Calculated properties

RPBE predicts that RuNiAl2 [#123] (+1.6% [001] uniaxial strain, lateral dimensions fixed) has a lowest zone-center optical phonon frequency (negative if imaginary) of 150.0 1/cm.

PET-OMat-S+D3(BJ) (machine-learned potential) gives Ga2AlSbAs2 [P3m1] a lowest zone-center optical phonon frequency (negative if imaginary) of 46.48 1/cm.